ScRh4 (I4/m) was studied in PBEsol+DMFT, where its maximum PM-phase persistent d-shell moment equals 0.108 μB, its max. d-shell μ_inst equals 1.267 μB and its quasiparticle mass renormalization equals 1.197.
the Ni3Ge2 (0001) surface (#166) (thickness t = 18.3 Å) was studied in r2SCAN+rVV10, where its electronic density of states near the Fermi level (within about 0.2 eV) equals 0.571 states/eV per atom.
the Pd2Co3Fe (11-20) surface (#156) (thickness t = 3.9 Å) was studied in DFT-PBEsol, where its average nearest-neighbor distance equals 2.390 Å, its height difference between the highest and lowest nuclei in the film equals 2.793 Å and its shortest interatomic distance d_min equals 2.221 Å.
A (110)-cut slab of AuBa2Sb (≈12-Å-thick layer with the outermost Sb substituted by As, indices in the ordered crystal's lattice basis) was studied in MS0, where its IP equals 2.87 eV.
Within DFT-r2SCAN, the Pd7YSi2 (100) surface (#139) (thickness t = 8.0 Å) is found to have an electron work function of 4.38 eV.
A neutral cobalt vacancy in SnZnCoO4 (#74) (cell size N_atoms = 28) was studied in DFT-r2SCAN, where its calculated largest spacing between adjacent energy levels near the Fermi level equals 0.305 eV and its calculated highest occupied to lowest unoccupied eigenvalue gap equals 0.026 eV.
The (110) surface of MnCu2Ga (Fm-3m) (4.1 Å film) was studied in BEEF-vdW, where its electron work function equals 4.59 eV.
Sr5CaZn4 (P4/mmm) was studied in DFT-HSE06 (remark: doubtful: it includes the strain energy of another functional's geometry), where its formation energy from the elements equals -0.11 eV atom⁻¹.
Within DFT-HSE06, a 2D sheet of CoI3 (#148) (layer number N = 1) is found to have an IP of 6.05 eV.
The (110) surface of Pt4Ni (I4/m) (12.9 Å film) was studied in DFT-HSE06, where its electronic density of states near the Fermi level (within about 0.2 eV) equals 0.403 states/eV per atom, its spin polarization near the Fermi level equals -26.90 % and its max. atomic spin moment ms equals 1.508 μB.
Within WC, Cu5Ag4Co3 (#156) is found to have an electronic density of states near the Fermi level (within about 0.4 eV) of 0.590 states/eV per atom, a spin polarization near the Fermi level of -46.79 % and a max. atomic spin moment ms of 1.726 μB.
The (100) surface of CeNi2As2 (P4/nmm) (4.2 Å film) was studied in DFT-HSE06, where its electron work function equals 4.25 eV.